Computed values

Zr monomer on monolayer MoTe2 / r²SCAN+rVV10 / nearest Te neighbor distance at the minimum-energy binding site: 2.78 Å / elevation above the unadsorbed surface's outermost atom at the energetically lowest site: 1.79 Å / Bader charge at the lowest-energy site: 0.92 e / adatom local spin magnetic moment, magnitude, by Hirshfeld analysis at the energetically most favourable site: 2.06 μ_B